DFT results

- ordered In₀.₂Ga₀.₂Al₀.₆N (R3m), (0001)-plane biaxial strain: +3%: PBEsol lowest optical phonon at the zone centre (negative if imaginary) 75.56 cm⁻¹, mean lattice thermal conductivity at 300 K 56.41 W/(m K), lattice thermal conductivity across the c axis at 300 K 73.29 W/(m K), mean lattice thermal conductivity at 300 K with a single isotope of each element 57.53 W/(m K)